Q: What does SevenNet-l3i5 (machine-learned potential) give for Zn2PSe4 (I-42m)?
A: The arithmetic mean of the Voigt and Reuss shear moduli is 11.81 GPa, the E_Hill is 31.77 GPa, the elastic stiffness coefficient c11 is 53.27 GPa, the elastic stiffness coefficient c12 is 21.06 GPa, the elastic stiffness coefficient c13 is 29.34 GPa and the elastic stiffness coefficient c33 is 41.35 GPa.

Q: What does PET-OMat-S (machine-learned potential) give for K2NiF4-type Ca2SiO4 (+2% biaxial strain in the (100) plane, other dimensions held)?
A: The energy relative to the unstrained structure is 9.650 meV/atom and the mean in-plane normal stress in the tension-positive convention is 6.706 GPa.

Q: What does r2SCAN+D3(BJ)-ATM give for the scandium indium nitride Sc2InN3 (C2/m)?
A: The formation energy per atom is -1.47 eV atom⁻¹.

Q: What does rVV10 give for Sn4TiS4Se6 (P3m1) (+1.5% biaxial strain in the (0001) plane)?
A: The energy relative to the unstrained structure is 3.910 meV/atom and the mean in-plane normal stress in the tension-positive convention is 1.635 GPa.